tetragonal AuCu2VSe4 [No. 111] | r2SCANh | calculated band gap 1.33 eV
trigonal SrCa2Te3 [No. 164] | GGA-PBEsol | elastic constant C13 27.37 GPa | elastic constant C33 61.91 GPa | elastic constant C44 31.75 GPa | Poisson's ratio (Hill average) 0.244 | longitudinal speed of sound in a polycrystal 3.904 km/s | transverse speed of sound in a polycrystal 2.271 km/s
trigonal Sc2CdGa3 [No. 156] | PET-OMat-S (machine-learned potential) (remark: without LO-TO splitting) | top optical phonon 230 cm-1
tetragonal AgGaSnS4 [No. 82] | r²SCAN | static permittivity 9.0
trigonal InGa2Al3P6 [No. 156] | GGA-PBEsol (remark: doubtful) | static permittivity 11.7
tetragonal InYSn2 [No. 123] | HSE06 (remark: doubtful) | mean Fermi velocity 7.203 10⁵ m/s
monoclinic GaCl2Br [No. 12], at p = 4.5 GPa | HSE06+D3 | lowest optical phonon at the zone centre (negative if imaginary) -25.80 cm⁻¹
cubic aluminum orthoniobate [No. 216] | evGW0@PBEsol | calculated band gap 7.63 eV